First-principles data

When an O atom (in C6H15O3Si; bonded to C and Si; one of 2 alike) of reacted Si(OEt)4 (split into C6H15O3Si (on O) and C2H5O (on Si)) on dehydrated a-SiO₂ surface carrying free OH groups (1.4 per nm²) alongside strained, exposed Si atoms (areal coverage of 0.69 per square nanometer) is calculated with r2SCAN on r2SCAN+rVV10 geometries (remark: one small patch, and a learned potential made the glass; the surface is metastable, as it has a lower form; other products may be lower), the ground-state Bader charge of O is -1.39 e, the Bader charge on O in the core-hole state, including the charge of the hole is -0.79 e, the number of electrons gained by the adsorbate on core-hole formation from Bader analysis, which overestimates the charge transfer is 0.09 and the initial-state O 1s CLS range over like atoms (max − min) is 0.18 eV. When an O atom (bonded to 1 In and 3 Zn; 3.75 Å from the defect) at an O vacancy holding two H (charge +2; as one H on metal and a hydroxyl; the missing O was bonded to 1 Ga and 3 Zn; nearest metals Zn at 1.8 Å, Zn at 1.9 Å, Zn at 2.7 Å, Ga at 3.1 Å and In at 3.4 Å) in glassy InGaZnO₄ is calculated with r²SCAN (remark: not checked against measurements; a learned potential made the glass; without the cell's charged background, about 0.2 eV higher per unit of positive charge; with the core hole its sign may differ), the O 1s binding energy shift in the initial-state approximation, relative to the O mean in the pristine film is 0.10 eV and the initial-state O 1s core-level binding energy shift relative to the same atom in the defect-free structure is 0.20 eV. We ran r²SCAN on the vacancy-type Frank partial dislocation in cubic AlAs (space group F4̄3m, No. 216) (Burgers vector b = 1/3⟨111⟩, dislocation line ∥ ⟨110⟩, stacking fault plane (111), most stable core found, periodic dipole array, core–core distance 17 Å) (remark: not checked against measurements) and found that its θ_min at the As core is 76 degrees, its maximum bond angle at the As core is 139 degrees, its minimum Voronoi atomic volume deviation from the bulk value in the As dislocation core is -6.7 % and its maximum change in atomic Voronoi volume relative to bulk at the As core is 17.5 %. When gaseous MoCl3(NCMe)2 (name: bis(acetonitrile)trichloromolybdenum) is calculated with ωB97M-V//ωB97X-D3(BJ), the Mo(4d) character of the attached electron's orbital after anion fragmentation is 69 %, the Cl(3p) character of the attached electron's orbital after anion fragmentation is 25 % and the RMS orbital radius r_rms of the additional electron in the fragmented negative ion is 1.8 Å. We ran r2SCAN+rVV10 on a free-standing (100) film of 6 cation layers cut from polar orthorhombic (Pca21) HfO2 (polar axis c, with 4 H2O taken up on each face per 25 Å² cell) (remark: not checked against measurements) and found that its mean interplanar spacing of cation planes 1 and 2 over both film surfaces, indexed from each surface inwards is 2.614 Å, its mean interplanar spacing of cation planes 2 and 3 over both film surfaces, indexed from each surface inwards is 2.611 Å and its mean interplanar spacing of cation planes 3 and 4 over both film surfaces, indexed from each surface inwards is 2.612 Å. We ran ωB97X-D3(BJ) on the gas-phase reaction Ru(EtCp)(dmpd) + Si(NH2)4 → Ru(NHSi(NH2)3)(dmpd) + EtCpH (second reactant: a molecular model of an amino group; surface modeled: silicon nitride; EtCpH: 1-ethylcyclopentadiene, dmpd: 2,4-dimethylpentadienyl) and found that its r(Ru–C) of the reacting bond in the first reactant is 2.18 Å, its Ru-C Mayer BO (reacting bond, reactant 1) is 2.23, its Hirshfeld stockholder charge of the first reactant's ruthenium atom is 0.34 e, its length of the hydrogen–nitrogen bond that reacts in the second reactant is 1.01 Å and its Mayer bond order of the reacting H-N bond in the second reactant is 0.95. We ran r2SCAN+rVV10 on the reaction Si-Si + HF → Si-F + H-Si of one molecule with one Si-Si bond in a-SiOₓ (x = 1.5, Si₄₄O₆₆ model) (average of 3 typical bonds) (remark: barely checked against measurements; the glass is a bond-switching model; probably about 0.2 eV too low, to judge by coupled cluster on molecules; at some sites a higher saddle may lie on the way) and found that its reaction barrier measured from the free molecule and the empty glass is 1.18 eV and its activation energy relative to the molecule's lowest-energy state next to the bond is 1.28 eV. We ran ωB97M-V/SMD//B3LYP-D4 on the first transition state in the aqueous cleavage of the Si-N bond of Si(NH2)3-N(SiH3)2 (a cluster model of silicon nitride) by acetic acid (3 further explicit waters, etchant at 1 mol/L, associative path; at this point: Si-O forms) and found that its Si–N(leaving group) Wiberg bond index is 0.79, its IAO atomic charge at the Si centre is 1.75 e, its charge of the departing N atom in the intrinsic atomic orbital basis is -1.32 e and its Wiberg bond index (WBI) for the incipient Si–O bond is 0.05. When gaseous Si(vinyl)2 (name: divinylsilicon) is calculated with r2SCAN-D4//ωB97X-D3(BJ) (remark: not checked against measurements), the ionisation energy (vertical) is 7.90 eV, the adiabatic ionization energy is 7.40 eV, the vertical electron affinity is 1.10 eV, the adiabatic electron affinity (EA_a) is 1.31 eV and the first VDE of the corresponding monoanion is 1.30 eV. We ran r2SCAN+rVV10 on Si(OMe)4 adsorbed on hydroxylated α-Al2O3(0001), with 15.3 bridging OH per nm² (not dissociated, surface concentration 0.73E14 cm-2) and found that its deformation energy of the surface is 0.07 eV, its energy cost of distorting the adsorbate from its free geometry to its adsorbed geometry is 0.13 eV, its interaction term of the adsorption energy, with adsorbate and surface in their deformed geometries is -1.06 eV and its non-local van der Waals contribution to the adsorption energy is -0.47 eV. When gallium-doped Si₃Ge (P-4m2) with [Ga_Si] = 1.5×10²¹ cm⁻³ (4.17% of that sublattice) (ordered alloy, periodic array of neutral dopants, site beside 2 Si and 2 Ge, at the undoped r2SCAN lattice, site symmetry mm2, no spin-orbit coupling) is calculated with r²SCAN (remark: not checked against measurements; another form is close in energy, and other methods may prefer it), the hole Fermi energy Ev − EF of the undoped host at equal hole density in the rigid-band approximation is 0.430 eV and the N(EF) of the undoped host with rigid bands at the same hole concentration is 5.9e+21 per eV per cm³. We ran r2SCAN+rVV10//rev-vdW-DF2 on the reaction SiClOC(CH3)(CHC(CH3)(O))* → acac* + SiCl* on Ni/Si-terminated NiSi(111) (acac: acetylacetonate) (remark: not checked against measurements) and found that its ΔrE for separately adsorbed species is -0.63 eV. We ran r²SCAN on an O atom (bonded to 3 Ga; 2.83 Å from the defect) at interstitial H (charge -1; as a hydroxyl; nearest metals Ga at 2.3 Å, Zn at 2.4 Å, Ga at 2.5 Å, Ga at 2.6 Å and Ga at 2.7 Å) in amorphous Ga-Zn oxide (Ga:Zn = 5:1) (remark: such values missed their lab check; a learned potential made the glass; metals trap two of the electrons, and in HSE06 such forms are almost never as stable as charge +1; includes a lasting rearrangement of the glass) and found that its NQCC C_Q for ¹⁷O is 5.03 MHz and its quadrupolar asymmetry parameter ηQ is 0.83. We ran r2SCAN+rVV10 on monoclinic HfO₂ of space group P21/c doped with Sc at a 3.12% cation-site fraction and F at a 1.56% anion-site fraction (cell and ions relaxed to zero stress, single Hf₃₁ScO₆₃F SQS cell) and found that its ⟨ε^S⟩, static relative permittivity is 17.1, its smallest eigenvalue of the static εr tensor at zero strain change is 14.1, its intermediate principal low-frequency dielectric constant at constant strain, ionic plus electronic is 17.8 and its highest principal static relative permittivity at constant strain is 19.4. When an O atom (bonded to 1 Ti at 1.97 Å and 3 Hf at 2.10 to 2.82 Å; 3.1 Å from the defect's centre; 2.1 Å into the monoclinic HfO2(010) from the electrode's outer plane) at an N vacancy (in the electrode's outer plane) in a stack of monoclinic HfO₂(010) sandwiched between TiN(001) electrodes with an excess of 3.7 O atoms/nm² is calculated with PBEsol ΔSCF on r2SCAN geometries (remark: atoms' shifts narrowly missed their lab check; one small model of the interface), the defect-induced shift in the O 1s binding energy of the same atom is 0.18 eV, the O 1s initial-state shift referenced to the same atom without the defect is 0.14 eV and the O 1s ΔBE, final-state part (with defect minus without, same atom) is 0.04 eV. When a free pair of neutral iron and nickel atoms (lowest-energy state found, with respect to the isolated atoms) is calculated with scalar-relativistic r2SCAN (remark: not checked against measurements), the interaction energy at a separation of 0.6 Å is 592.6 eV, the interaction energy at a separation of 0.7 Å is 326.0 eV, the interaction energy at a separation of 0.8 Å is 188.6 eV, the interaction energy at a separation of 0.9 Å is 111.2 eV, the interaction energy at a separation of 1 Å is 65.87 eV and the interaction energy at a separation of 1.1 Å is 38.81 eV. When an O atom (bonded to 1 In and 3 Ga at 1.88 to 2.13 Å) in amorphous In-Ga oxide (In:Ga = 1:5) (defect-free, quenched sample 1) is calculated with LAK on r2SCAN geometries (remark: such values missed their lab check; a learned potential made the glass), the NQCC C_Q for ¹⁷O is -1.32 MHz. We ran optB88-vdW//r2SCAN+rVV10 on the reaction O-H* + HfCp(OMe)3 → O-Hf(OMe)3* + CpH (HfCp(OMe)3 = (cyclopentadienyl)trimethoxohafnium) on amorphous TiO2 with 4.1 OH per nm² (1.46 nm² cell) (remark: r2SCAN+rVV10 missed its lab check on barriers; a higher saddle may lie on the way; one patch of a glass that a learned potential made) and found that its reaction barrier from the adsorbed state is 0.89 eV and its saddle-point energy relative to the isolated reactants is -1.35 eV. We ran r2SCAN-D4//ωB97X-D3(BJ) on dissociative ionization of gaseous Mg(SH) by electron impact yielding Mg⁺ + SH + 2 e⁻ (remark: not checked against measurements) and found that its thermochemical threshold Eth(0 K) is 9.62 eV. When LaRhSn (space group P-62m) (r2SCAN structure) is calculated with r2SCAN+SOC + Boltzmann transport with a constant mean free path (remark: not checked against measurements), the transverse orbital magnetoresistance Δρ/ρ at Bλ = 100 T nm (averaged over three axes) is 2.6 %, the transverse orbital magnetoresistance Δρ/ρ at Bλ = 1000 T nm (averaged over three axes) is 61 %, the orbital magnetoresistance with field parallel to current (average of three axes, B times mean free path = 100 T nm) is 1.4 % and the orbital magnetoresistance with field parallel to current (average of three axes, B times mean free path = 1000 T nm) is 29 %. When ruthenium diffusing interstitially in rutile GeO₂ (space group P4₂/mnm, No. 136) (path: the lowest for long-range travel along one line, charge +2) is calculated with PBEsol (remark: a rival form or path lies close; not checked against measurements), the pressure derivative of the migration barrier, dE_m/dP is 4.8 Å³, the slope of migration energy vs. tensile biaxial strain in the (001) plane is -5 meV/%, the lower limit over orientations of the slope of hopping barrier versus tensile strain, uniaxial loading along [100] is -63 meV/% and the max. dE_m/dε over orientations (uniaxial stress ∥ [100], tensile ε > 0) is 60 meV/%. When the etch step (*Ge)(*GeH)(*Si)Si(OH) + HF(g) + HF(g) → (*Ge)(*Si)SiF(OH) + *GeH2 + HF(g) (HF breaking the Si-Ge dimer bond, with a second HF as the proton's relay) on Si0.5Ge0.5(100), with OH on each dimer's Si and H on its Ge, on alternate sides of the row (at the Si that starts bonded to O at 1.66, Si at 2.36, Ge at 2.40 and Ge at 2.46 Å, whose 2.46 Å bond breaks, 1.22 nm² cell) is calculated with r2SCAN+rVV10 (remark: one random arrangement of the alloy), the bond length d_Si–F in the product for the bond formed in the reaction is 1.61 Å and the bond length d_Ge–H in the product for the bond formed in the reaction is 1.53 Å. We ran HSE06 on an N dangling bond (backed by two Si) near the interface of Si3N4 on the polar faces of Al0.25Ga0.75N (5.5 Å into the amorphous Si3N4 from interface 1, the metal face, (0001), of Al0.25Ga0.75N against Si3N4, total charge 0, reaction: N• + H2 → N-H + H) (remark: one path at one site in one model; an end point may not be fully relaxed; the path dips below its end; not checked against measurements) and found that its energy change of the reaction (products minus reactants) is -1.11 eV. When an In atom (with a share of the trapped electrons; neighbours O at 2.08, 2.12, 2.22 and 2.33 Å; nearest metal In at 2.79 Å; 2.96 Å from the defect) at interstitial H (charge -1; as a hydroxyl; nearest metals Zn at 2.4 Å, Zn at 2.5 Å, Zn at 2.6 Å, Zn at 2.6 Å and Zn at 2.7 Å) in amorphous InZnO_x (In/Zn = 1/3) is calculated with HSE06 ΔSCF on r2SCAN geometries (remark: not checked against measurements; a learned potential made the glass; it may ionize in a larger cell; metals trap two of the electrons, and in HSE06 such forms are almost never as stable as charge +1; without the cell's charged background, about 0.2 eV higher per unit of positive charge), the In 3d BE shift vs. mean In BE of the defect-free film is -0.32 eV. When Co_Nb in tetragonal NbAl₃ (space group I4/mmm, No. 139) (TiAl3 prototype, Pearson symbol tI8) is calculated with RPBE (remark: not checked against measurements), the formation energy relative to the most stable Co site in the extreme Al-rich limit, where a native defect has zero formation energy is 0.00 eV, the formation energy relative to the most stable Co site in the extreme Nb-rich limit, where a native defect has zero formation energy is 1.72 eV and the ΔEf relative to the most stable Co site (midpoint chemical potentials) is 0.00 eV. We ran r2SCAN+rVV10 on the reaction Si-H* + Hf(MeCp)2Me(OMe) → Si-OMe* + HfH(MeCp)2Me (Hf(MeCp)2Me(OMe) = methoxo(methyl)bis(methylcyclopentadienyl)hafnium) on Si(100)-(2×1) with two H per dimer, one on each dimer atom (A = 1.18 nm² per cell) and found that its r(Si–O) for the bond formed, product structure is 1.65 Å. We ran r²SCAN on Ce:HfO₂ in the antipolar Pbca phase, 6.25 cation% Ce (epitaxially strained to the (001) plane of the polar phase at -1% biaxial strain, in its own lowest-energy orientation, single Hf₃₀Ce₂O₆₄ SQS) (remark: not checked against measurements) and found that its pseudocubic lattice parameter, shortest axis is 5.007 Å, its intermediate pseudocubic lattice parameter is 5.113 Å and its longest edge of the pseudocubic cell is 5.216 Å. We ran r2SCAN+rVV10 on a full inhibitor layer of pyridine (bound by pyridine → pyridine*) on wurtzite-structure (B4) CoO(0001) with 5.7 bridging OH per nm², standing in for the native oxide of cobalt (grafting density 2.8 molecules/nm², 1.40 nm² simulation cell) (remark: the layer with a gap isn't in its best packing; this layer may not form) and found that its widest pinhole diameter upon removal of the most weakly adsorbed molecule is 6.4 Å. When heavily indium-doped silicon (Fd-3m, 3.12% of sites substituted, 1.5×10²¹ cm⁻³) (periodic neutral impurities, r2SCAN lattice of the undoped host, spin-orbit coupling neglected) is calculated with TASK on r2SCAN geometries (remark: the same calculation in HSE06 missed its lab check), the theoretical Eg(charged) − Eg(neutral) for the undoped host with as many holes in jellium is 0.034 eV, the optical mass of the pristine host at the same hole density with compensating jellium is 0.363 mₑ and the unscreened intraband plasma energy ħω_p of the undoped host cell charged with an equal number of holes in jellium is 2.42 eV. When the reaction [C4H10O3P]* + MoOCl4 → Cl* + [C4H10O3P]MoOCl3* at a full inhibitor layer of butylphosphonic acid (bound by BuPO3H2 → PC4H10O3* + ½ H2; 5.4 per nm²), less one molecule per cell, on pristine W(110) (supercell area 1.48 nm², p_gas = 10 Pa) is calculated with transition-state theory on rev-vdW-DF2//r2SCAN+rVV10 (remark: not checked against measurements; each molecule is taken to wait as the bound ion; from a constrained structure, not a true saddle; the adsorbed precursor is ionized, so this holds only at about one per cell; the reference layer relaxed to a lower form; with estimated vibrations), the log10(k/s⁻¹) from the adsorbed state at 400 °C is 1.9. When Mg_Zn in wurtzite ZnO (space group P6₃mc, No. 186) (neutral defect, directionally averaged) is calculated with HSE06 (partly with r2SCAN force constants) + T-matrix and Boltzmann transport (remark: the same calculation in r2SCAN missed its lab check), the lattice thermal conductivity at 300 K for a defect concentration of 1 × 10¹⁷ cm⁻³ is 54.1 W/m-K, the κL at 300 K with 1 × 10¹⁸ defects/cm³ is 54.1 W/m-K, the kL (300 K, defect conc. 1e19 cm⁻³) is 53.5 W/m-K, the lattice thermal conductivity at 300 K for a defect concentration of 1 × 10²⁰ cm⁻³ is 49.1 W/m-K and the phononic thermal conductivity at 300 K with 1 × 10²¹ defects per cubic centimetre is 31.7 W/m-K. We ran harmonic transition-state theory on optB88-vdW//rev-vdW-DF2 on the surface reaction Rh(C₂H₄)(PF₃)₂_ads → Rh(PF₃)₂_ads + C₂H₄_ads at the Al/Rh-terminated (110) surface of RhAl (remark: the same calculation in rev-vdW-DF2 missed its lab check on barriers; no saddle was found on the path) and found that its log10 of the rate constant of the forward reaction in s⁻¹ at 200 °C is 13.0, its log10 of the rate constant of the forward reaction in s⁻¹ at 300 °C is 13.1, its log10 of the rate constant of the forward reaction in s⁻¹ at 400 °C is 13.1 and its log10 of the reverse reaction rate per site in s⁻¹ at unit coverages and 300 °C is 8.1.